Computed values

[MACE-MPA-0 (machine-learned potential)] ordered Hg0.2Zn0.8S0.4Se0.6 [R3m]: formation energy = -0.62 eV atom⁻¹